Computed values

r2SCAN gives the indium zirconium fluoride In₂ZrF₆ (P3̄m1, no. 164) a volume per atom of 21.2 Å³ per atom.

r2SCAN gives the nickel zinc germanide Ni₃Zn₂Ge (P3̄m1, no. 164) a volume per atom of 11.7 Å³ per atom.

r2SCAN gives FrH₂PO₂ (Pnma, no. 62) a volume per atom of 19.6 Å³ per atom.

r2SCAN predicts that the lanthanum nickel palladium phosphide La₂NiPdP₂ (P6̄m2, no. 187) has a volume per atom of 20.2 Å³ per atom.

r2SCAN gives YAu2(SO4)4 (C2/m) a volume per atom of 13.9 Å³ per atom.

r2SCAN gives silver tungsten oxide (Ag₂WO₄) (Pnnm, no. 58) a volume per atom of 13.5 Å³ per atom.

r2SCAN predicts that intermetallic Ca₂YZn₆ (P6/mmm, no. 191) has a volume per atom of 20.9 Å³ per atom.

r2SCAN predicts that LaBiO3 (Pnma) has a volume per atom of 17.2 Å³ per atom.

r2SCAN gives Ti6AlC4 (Cmcm) a volume per atom of 12.1 Å³ per atom.

r2SCAN predicts that intermetallic RhPt₂Ga₈ (C2/m, no. 12) has a volume per atom of 16.4 Å³ per atom.

r2SCAN gives intermetallic La₆FeCoIn₂ (I4mm, no. 107) a volume per atom of 29.5 Å³ per atom.

r2SCAN+rVV10 gives ZrBr₂Cl₂ (P2/c, no. 13) a volume per atom of 30.1 Å³ per atom.